Simulation summary

Task: estimate the GGA-PBE result for Er2CoGa8 in P4/mmm, tetragonal (remark: 4f levels left out).
Answer: computed gap between filled and empty bands at the mesh's k-points, which can be wider than the band gap (0 if under 0.1 eV) 0.00 eV

Task: estimate the GGA-PBEsol result for EuGe2 in P6/mmm, hexagonal (under biaxial strain of +3% in the (0001) plane).
Answer: mean Fermi velocity 3.296 10⁵ m/s and largest spin moment on one atom 6.652 μB

Q: What does rSCAN give for ZrCo2 in Fd-3m, cubic?
A: The density of states within about 0.2 eV of the Fermi level is 1.207 states/eV per atom.

Q: What does GGA-PBEsol give for Fe3CoPd2 in P3m1, trigonal?
A: The largest spin moment on one atom is 2.767 μB.

Task: estimate the GGA-PBEsol result for Cs2CuAlCl6 in P-3m1, trigonal.
Answer: volume 26 Å³ per atom

Task: estimate the HSE06@PBE result for Ruddlesden-Popper Sr2ZrO4 (ε_[110] = +0.5%, uniaxial).
Answer: computed smallest direct gap 5.301 eV

Q: What does WC give for NiAg in P-6m2, hexagonal (remark: doubtful)?
A: The net moment is 0.2 μB per atom.

Task: estimate the GGA-PBEsol result for ErNbO4 in I-4m2 (-1% biaxial strain in the (001) plane).
Answer: spin polarisation near the Fermi level -100 %, largest spin moment on one atom 2.854 μB, energy relative to the unstrained cell 2.289 meV/atom and mean in-plane stress, positive in tension -2.620 GPa

Task: estimate the HSE result for ScGaN2 in P4/mmm, tetragonal.
Answer: computed smallest direct gap 1.375 eV

Q: What does GGA-PBEsol give for RuNiSi2 in P2_1, monoclinic (ε_[001] = -2%, uniaxial)?
A: The longest distance from Ru to its first shell of neighbours is 2.902 Å and the mean transverse strain is 0.660 %.

Q: What does MACE-MPA-0 (machine-learned potential) give for InAl2AsSb2 in Cm, monoclinic (remark: without LO-TO splitting)?
A: The top optical phonon is 313 cm⁻¹.

Task: estimate the SevenNet-0+D3(BJ) (machine-learned potential) result for ZrO2 in P42/nmc.
Answer: energy of formation -3.4 eV per atom
Measurements on ZrO2 (phase not stated) find a formation enthalpy of -258.2 kcal/mol (298 K).

Q: What does GGA-PBEsol give for GeTiO4 in P312, trigonal (under biaxial strain of -0.5% in the (0001) plane)?
A: The mean electron mass is 1.79 electron masses.

Q: What does MEAM (force field) give for Pt3Cu in Pmmm, orthorhombic (external pressure of 5 GPa)?
A: The volume is 14 Å³ per atom.

Q: What does GGA-PBEsol give for FePd3B4 in Cm, monoclinic?
A: The volume is 10 Å³ per atom.

Q: What does rev-vdW-DF2 give for Ga2NP in P-6m2, hexagonal (remark: doubtful)?
A: The density of states within about 0.2 eV of the Fermi level is 0.068 states/eV per atom.

Task: estimate the rev-vdW-DF2 result for SnGeO2 in Cm, monoclinic.
Answer: volume 17 Å³ per atom

Q: What does PBE+D4 give for KLi2F3 in Immm, orthorhombic (external pressure of 4.5 GPa) (remark: doubtful)?
A: The hole mass (harmonic mean over directions) is 3.069 m_e.

Task: estimate the r²SCAN result for Sc2TeSe in P3m1, trigonal (ε_[1-100] = -0.75%, uniaxial).
Answer: density of states within about 0.4 eV of the Fermi level 0.544 states/eV per atom

Q: What does PBE+D3(BJ) give for Ba2CdSnH8 in P4mm?
A: The computed band gap is 0.0 eV.

Q: What does r2SCAN+D3(BJ) give for NbW3Se8 in Pm?
A: The density of states within about 0.4 eV of the Fermi level is 0.335 states/eV per atom.

Q: What does GGA-PBEsol give for Ga2S2Te in I4_1md, tetragonal (external pressure of 4 GPa)?
A: The change in volume is -10.91 %.

Task: estimate the GGA-PBEsol result for a sheet of GaTe (+4% uniaxial strain in its plane, at right angles to a shortest lattice vector).
Answer: computed band gap 1.6 eV

Q: What does GGA-PBEsol give for LaB3O6 in C2/c (+2.4% biaxial strain in the (001) plane) (remark: doubtful)?
A: The mean electron mass is 8.07 electron masses.